Calculated properties

* ordered Mg0.875Cd0.125O (Pmmm, No. 47): HSE06+BSE electron–hole binding energy of the lowest direct excitonic state 0.845 eV, BSE refractive index at 589 nm 1.831
* BeCuGaSe3 (Cm, No. 8): revPBE0+SOC cell volume per atom 20.7 Å3/atom
* AuInLaSr (F-43m, No. 216): r2SCAN cell volume per atom 29.6 Å3/atom
* AlGaNiPd (P4mm, No. 99): PBEsol (remark: without LO-TO splitting) highest phonon wavenumber at q = 0 (without LO–TO splitting) 321 1/cm
* InGa3N4 (R3m), +2.25% shear strain between [1-100] and [11-20]: r2SCAN (remark: without LO-TO splitting) highest phonon wavenumber at q = 0 (without LO–TO splitting) 729 1/cm
* Cu5Ge (R32, No. 155), (0001) biaxial strain, ε = +2.4%: PBEsol lowest zone-center optical phonon frequency (negative if imaginary) 109.8 1/cm
* AgBaNaPbSe4 (I-4, No. 82): PBEsol (remark: doubtful: the gap is so narrow that the bands may be inverted) harmonic average of the effective mass of holes over crystal directions 1.175 mₑ
* FeNiPt2 (P4/mmm, No. 123), -0.75% [001] uniaxial strain: MACE-MPA-0 (machine-learned potential) (remark: without LO-TO splitting) highest phonon wavenumber at q = 0 (without LO–TO splitting) 208 1/cm